Simulation summary

Formula, Symmetry, Case, Theory, Mean NN distance [Å], Average of the 10 shortest interatomic distances from the Al site [Å]
Al4La, I4/mmm, on the lattice of Mg4La, DFT-PBEsol, 2.790, 3.214